Calculated properties

Q: What does HSE06 give for an In₃PAs₂(100) slab (Imm2) (8.5-Å-thick slab)?
A: The EA is 3.73 eV.

Q: What does HLE16 give for a Cd₄HgSeTe₄(010) slab (Cm) (4.5-Å-thick slab)?
A: The EA is 4.30 eV.

Q: What does r²SCAN give for an Al₃B₂As₅(100) slab (Imm2) (3.7-Å-thick slab)?
A: The EA is 3.94 eV.

Task: estimate the r²SCAN result for a SrCa₅O₆(010) slab (C2/m) (10.3-Å-thick slab).
Answer: EA 1.15 eV

Task: estimate the PBEsol result for a film with its surfaces parallel to the (001) planes of BiF₂Cl (film thickness ~14 Å, plane indexed on the ordered lattice).
Answer: EA 4.67 eV

Q: What does r²SCAN give for a KLiHgF₆(112̄0) slab (P312) (8.1-Å-thick slab) (remark: doubtful: the cells may differ in a second way, such as a distortion that only some of them made, so their differences needn't come from the stated change)?
A: The EA is 7.82 eV.

Q: What does mBEEF give for a film with its surfaces parallel to the (010) planes of MgSiPAs (~8 Å thick ({110} of the parent tetragonal lattice))?
A: The EA is 4.39 eV.

Task: estimate the r2SCAN+D3(BJ) result for a freestanding sheet of Pt₂S₃Se (C2/m) (2-layer slab).
Answer: EA 4.78 eV

Q: What does HISS+SOC give for a (110) film of Cs2RbScF6 (about 13 Å thick (on the ordered crystal's own axes), with Cl for the outermost F)?
A: The EA is 2.02 eV.

Q: What does HLE16 give for a freestanding sheet of CuAsF₅ (C2/c) (1 layer thick) (remark: not the ground state)?
A: The EA is 10.38 eV.

Q: What does r²SCAN give for a Cs₂ThCl₆(111) slab (Fm3̄m) (18.5-Å-thick slab)?
A: The EA is 2.06 eV.

Task: estimate the PBEsol+D3(BJ) result for an In₂Al₃P₅(112̄0) slab (R3m) (8.0-Å-thick slab).
Answer: EA 4.29 eV

Task: estimate the HSE06 result for a freestanding sheet of Pt₃S₂Se₄.
Answer: EA 4.22 eV

Task: estimate the HSEsol result for an InAl₅As₆(100) slab (C2) (18.3-Å-thick slab).
Answer: EA 4.18 eV

Q: What does SCAN+rVV10 give for a delta-lithium aluminate(110) slab (9.6-Å-thick slab)?
A: The EA is 1.73 eV.

Task: estimate the WC result for a GaAlAsSb(100) slab (Pmm2) (18.8-Å-thick slab).
Answer: EA 3.98 eV

Task: estimate the LDA result for a freestanding sheet of Y₂CBr₂ (R3̄m) (2-layer slab).
Answer: EA 5.10 eV

Task: estimate the LDA result for the (001) surface of CaTiF6 (Fm-3m) (12.3 Å film).
Answer: EA 4.48 eV

Task: estimate the r2SCAN+rVV10 result for a freestanding sheet of MgMn₂O₈.
Answer: EA 6.62 eV

Q: What does HSE06 give for the (010) surface of CsPdBr3 (C2/m) (5.4 Å film)?
A: The EA is 4.13 eV.

Q: What does r²SCAN give for a Na₅HCl₄(100) slab (I4/mmm) (5.9-Å-thick slab)?
A: The EA is 1.39 eV.

Task: estimate the r2SCAN+D4 result for an In₃N₂P(100) slab (Imm2) (7.4-Å-thick slab).
Answer: EA 4.38 eV

Task: estimate the rVV10 result for a freestanding sheet of SnZnSe₂ (P6₃mc) (2-layer slab) (remark: doubtful).
Answer: EA 5.43 eV

Task: estimate the r2SCAN-L result for a CsBeF₃(100) slab (P2₁2₁2₁) (9.6-Å-thick slab).
Answer: EA 0.46 eV